First-principles data

amorphous SiO2 surface with OH at an areal density of 4.1 nm⁻², Hf atom (in C9H24HfN3; bonded to 3 N, and to O of the surface) of the adsorbed product of the step O-H* + Hf(NEtMe)4 → O-Hf(NEtMe)3* + HNEtMe, at a coverage of 0.69/nm² | r2SCAN+rVV10 (remark: one small patch, and a learned potential made the glass; the surface is metastable, as it has a lower form; the product may have lower forms) | shortest Hf–N bond 2.00 Å | maximum bond distance r_max(Hf–N) 2.10 Å | adsorbate–substrate bond distance d(Hf–O) 1.97 Å | height along the surface normal, measured from the adsorbate-free slab's topmost heavy atom 1.1 Å